Q: What does DFT-HSE06 give for a (010)-oriented film of Co5Pt6Cu (approximately 11 Å in thickness, {110}-oriented in the parent tetragonal frame, nickel in place of the outermost cobalt) (remark: doubtful: the cells may be in different spin or electronic states, so their differences needn't come from the stated change)?
A: The magnetic moment is 0.9 μB per atom.